| Formula | Symmetry | Case | Theory | Remark | Result |
|---|---|---|---|---|---|
| hexagonal Ga(IO3)3 | #173 | negative charge carriers (e⁻) | r2SCAN+SOC | - | thermoelectric power at 300 K and a carrier density of 1e+18 cm⁻³ -634 μV K⁻¹; thermoelectric power at 300 K and a carrier density of 1e+19 cm⁻³ -436 μV K⁻¹; thermoelectric power at 300 K and a carrier density of 1e+20 cm⁻³ -243 μV K⁻¹; thermoelectric power at 300 K and a carrier density of 1e+21 cm⁻³ -52 μV K⁻¹ |
| CuPt-ordered Ga0.5Al0.5As | #160 | p-type carriers | HSE06+SOC | - | thermoelectric power at 300 K and a carrier density of 1e+18 cm⁻³ 455 μV K⁻¹; thermoelectric power at 300 K and a carrier density of 1e+19 cm⁻³ 264 μV K⁻¹; thermoelectric power at 300 K and a carrier density of 1e+20 cm⁻³ 111 μV K⁻¹; thermoelectric power at 300 K and a carrier density of 1e+21 cm⁻³ 42 μV K⁻¹ |
| tetragonal Na2HgO2 | #139 | p-type carriers | r2SCAN+SOC | - | thermoelectric power at 300 K and a carrier density of 1e+18 cm⁻³ 702 μV K⁻¹; thermoelectric power at 300 K and a carrier density of 1e+19 cm⁻³ 505 μV K⁻¹; thermoelectric power at 300 K and a carrier density of 1e+20 cm⁻³ 318 μV K⁻¹; thermoelectric power at 300 K and a carrier density of 1e+21 cm⁻³ 171 μV K⁻¹ |
| Rb2PtF6 | P-3m1 | holes | HSE06+SOC | The holes are so heavy that they may hop rather than move in bands, which the calculation assumes | thermoelectric power at 300 K and a carrier density of 1e+18 cm⁻³ 842 μV K⁻¹; thermoelectric power at 300 K and a carrier density of 1e+19 cm⁻³ 643 μV K⁻¹; thermoelectric power at 300 K and a carrier density of 1e+20 cm⁻³ 444 μV K⁻¹; thermoelectric power at 300 K and a carrier density of 1e+21 cm⁻³ 241 μV K⁻¹ |
| NaAlP2S6 | Fdd2 | electrons | r2SCAN+SOC | - | thermoelectric power at 300 K and a carrier density of 1e+18 cm⁻³ -534 μV K⁻¹; thermoelectric power at 300 K and a carrier density of 1e+19 cm⁻³ -336 μV K⁻¹; thermoelectric power at 300 K and a carrier density of 1e+20 cm⁻³ -151 μV K⁻¹; thermoelectric power at 300 K and a carrier density of 1e+21 cm⁻³ -35 μV K⁻¹ |
| SrCa8Sb6 | R-3 | holes | r2SCAN+SOC | - | thermoelectric power at 300 K and a carrier density of 1e+18 cm⁻³ 439 μV K⁻¹; thermoelectric power at 300 K and a carrier density of 1e+19 cm⁻³ 247 μV K⁻¹; thermoelectric power at 300 K and a carrier density of 1e+20 cm⁻³ 91 μV K⁻¹; thermoelectric power at 300 K and a carrier density of 1e+21 cm⁻³ 23 μV K⁻¹ |
| rhombohedral GaNbF6 | #148 | negative charge carriers (e⁻) | HSE06+SOC | The electrons are so heavy that they may hop rather than move in bands, which the calculation assumes | thermoelectric power at 300 K and a carrier density of 1e+18 cm⁻³ -777 μV K⁻¹; thermoelectric power at 300 K and a carrier density of 1e+19 cm⁻³ -579 μV K⁻¹; thermoelectric power at 300 K and a carrier density of 1e+20 cm⁻³ -381 μV K⁻¹; thermoelectric power at 300 K and a carrier density of 1e+21 cm⁻³ -188 μV K⁻¹ |
| alpha-CsHF2 | #140 | negative charge carriers (e⁻) | r2SCAN+SOC | - | thermoelectric power at 300 K and a carrier density of 1e+18 cm⁻³ -411 μV K⁻¹; thermoelectric power at 300 K and a carrier density of 1e+19 cm⁻³ -220 μV K⁻¹; thermoelectric power at 300 K and a carrier density of 1e+20 cm⁻³ -72 μV K⁻¹ |